Relaxed structures from a DFT study of Hg on C's site in C (Fd-3m)

They can include metastable forms, forms that only their symmetry keeps from distorting, and reference structures, such as a clean host or a free molecule. Many lattices were held, and may come from another functional. Learned potentials proposed many of the starting structures, and made any amorphous part.

A supercell with the defect (215 C and 1 Hg atoms), relaxed in HSE06:
216
Lattice="0 0 10.6793 0 -10.6793 0 10.6793 0 0" pbc="T T T"
C 0.442 -10.239 0.448
C 4.009 -10.237 0.445
C 7.556 -10.243 0.446
C 2.219 -8.463 0.444
C 5.787 -8.459 0.445
C 4.013 -6.669 0.443
C 7.559 -6.677 0.449
C 5.789 -4.892 0.448
C 9.334 -4.9 0.448
C 0.45 -3.105 0.447
C 7.562 -3.111 0.446
C 2.227 -1.329 0.448
C 5.793 -1.327 0.446
C 9.34 -1.332 0.446
C 9.306 -8.492 0.452
C 4.042 -3.077 0.452
C 0.229 -6.881 0.7
C 2.432 -4.679 0.699
C 10.226 -9.362 1.347
C 3.114 -9.345 1.334
C 6.671 -9.348 1.338
C 4.895 -7.564 1.334
C 8.435 -7.572 1.348
C 6.674 -5.784 1.338
C 4.912 -3.997 1.347
C 8.452 -4.004 1.337
C 3.122 -2.206 1.348
C 6.677 -2.221 1.338
C 10.234 -2.222 1.337
C 1.335 -0.444 1.338
C 4.898 -0.442 1.337
C 8.451 -0.447 1.338
C 1.309 -7.618 1.405
C 3.168 -5.76 1.404
C 10.175 -5.807 1.408
C 1.357 -3.946 1.408
C 2.225 -10.237 2.23
C 5.784 -10.234 2.226
C 9.338 -10.242 2.231
C 4.003 -8.453 2.224
C 7.555 -8.46 2.231
C 5.788 -6.675 2.23
C 7.56 -4.894 2.231
C 5.793 -3.109 2.231
C 9.344 -3.115 2.226
C 0.444 -1.33 2.231
C 4.01 -1.326 2.23
C 7.565 -1.335 2.227
C 0.442 -8.502 2.278
C 2.225 -6.675 2.251
C 9.293 -6.676 2.281
C 0.442 -4.892 2.253
C 4.052 -4.892 2.278
C 2.226 -3.064 2.28
C 1.333 -9.369 3.141
C 4.895 -9.345 3.114
C 8.45 -9.348 3.118
C 3.117 -7.567 3.124
C 6.671 -7.568 3.118
C 10.222 -7.575 3.14
C 1.334 -5.784 3.131
C 4.92 -5.783 3.141
C 8.427 -5.786 3.143
C 3.125 -3.993 3.14
C 6.677 -4.001 3.119
C 10.23 -4.001 3.126
C 1.336 -2.198 3.143
C 4.898 -2.221 3.118
C 8.454 -2.224 3.115
C 3.118 -0.442 3.118
C 6.674 -0.445 3.116
C 10.23 -0.447 3.119
C 0.444 -10.246 4.016
C 4.007 -10.234 4.003
C 7.563 -10.236 4.006
C 2.226 -8.462 4.011
C 5.785 -8.457 4.003
C 9.337 -8.462 4.015
C 0.441 -6.678 4.014
C 4.013 -6.676 4.011
C 7.552 -6.676 4.016
C 2.228 -4.891 4.014
C 5.796 -4.894 4.015
C 9.336 -4.893 4.013
C 0.443 -3.106 4.013
C 4.012 -3.107 4.015
C 7.564 -3.112 4.005
C 2.226 -1.323 4.016
C 5.786 -1.333 4.006
C 9.342 -1.335 4.005
C 3.119 -9.351 4.892
C 10.23 -9.351 4.897
C 6.675 -9.346 4.895
C 1.335 -7.57 4.894
C 4.901 -7.569 4.892
C 8.448 -7.569 4.897
C 3.12 -5.785 4.894
C 6.675 -5.785 4.895
C 10.229 -5.785 4.896
C 1.335 -4 4.895
C 4.901 -4.001 4.897
C 8.448 -4 4.894
C 3.119 -2.219 4.897
C 6.675 -2.223 4.895
C 10.23 -2.219 4.894
C 1.335 -0.446 4.895
C 4.897 -0.445 4.895
C 8.453 -0.445 4.895
C 2.226 -10.248 5.773
C 5.787 -10.236 5.783
C 9.343 -10.235 5.786
C 0.444 -8.463 5.778
C 4.013 -8.463 5.773
C 7.565 -8.457 5.786
C 2.23 -6.679 5.775
C 5.798 -6.676 5.773
C 9.337 -6.677 5.779
C 0.442 -4.891 5.777
C 4.014 -4.893 5.777
C 7.553 -4.894 5.775
C 2.227 -3.107 5.778
C 5.785 -3.113 5.786
C 9.337 -3.108 5.776
C 0.444 -1.324 5.775
C 4.007 -1.335 5.786
C 7.563 -1.334 5.784
C 1.337 -9.372 6.647
C 3.128 -7.577 6.648
C 4.923 -5.787 6.646
C 8.43 -5.783 6.65
C 1.334 -2.201 6.65
C 4.899 -9.349 6.671
C 8.455 -9.345 6.675
C 6.679 -7.569 6.671
C 10.232 -7.568 6.665
C 1.336 -5.785 6.659
C 3.118 -4.002 6.665
C 6.672 -4.001 6.672
C 10.224 -3.994 6.652
C 4.896 -2.225 6.675
C 8.451 -2.221 6.673
C 3.119 -0.449 6.671
C 6.675 -0.445 6.674
C 10.231 -0.443 6.672
C 2.228 -8.506 7.508
C 0.445 -6.678 7.538
C 4.057 -6.677 7.507
C 2.229 -4.895 7.537
C 9.298 -4.893 7.513
C 0.444 -3.068 7.513
C 0.445 -10.239 7.559
C 4.012 -10.244 7.558
C 7.566 -10.235 7.564
C 5.795 -8.461 7.558
C 9.346 -8.454 7.565
C 7.561 -6.675 7.56
C 5.789 -4.894 7.559
C 4.004 -3.116 7.564
C 7.557 -3.109 7.56
C 2.226 -1.332 7.56
C 5.785 -1.336 7.564
C 9.339 -1.327 7.56
C 3.123 -9.364 8.441
C 1.361 -7.624 8.379
C 4.915 -7.573 8.441
C 3.175 -5.811 8.379
C 10.182 -5.763 8.388
C 1.314 -3.952 8.387
C 8.437 -3.998 8.444
C 10.228 -2.208 8.444
C 6.678 -9.349 8.452
C 10.235 -9.346 8.454
C 8.453 -7.565 8.454
C 6.675 -5.785 8.452
C 4.896 -4.005 8.454
C 3.115 -2.224 8.454
C 6.672 -2.222 8.452
C 1.335 -0.445 8.452
C 4.899 -0.449 8.452
C 8.452 -0.443 8.452
C 2.439 -6.888 9.084
C 0.235 -4.684 9.097
C 2.228 -10.239 9.341
C 5.794 -10.244 9.343
C 9.341 -10.237 9.345
C 0.452 -8.463 9.343
C 4.044 -8.494 9.336
C 7.562 -8.459 9.344
C 5.79 -6.678 9.341
C 9.335 -6.669 9.346
C 4.014 -4.901 9.343
C 7.56 -4.892 9.342
C 2.22 -3.105 9.345
C 5.787 -3.111 9.344
C 9.308 -3.078 9.339
C 0.443 -1.33 9.342
C 4.009 -1.333 9.344
C 7.557 -1.327 9.344
C 1.335 -9.35 10.234
C 4.914 -9.364 10.231
C 8.436 -9.362 10.237
C 3.156 -7.606 10.204
C 6.675 -7.567 10.234
Hg 1.345 -5.795 10.234
C 4.901 -5.785 10.234
C 8.448 -5.784 10.236
C 6.674 -4.002 10.235
C 10.196 -3.966 10.212
C 1.335 -2.218 10.235
C 4.913 -2.207 10.237
C 8.437 -2.207 10.233
C 3.117 -0.445 10.234
C 6.675 -0.445 10.235
C 10.232 -0.445 10.235
C 10.194 -7.603 10.262
C 3.153 -3.965 10.261
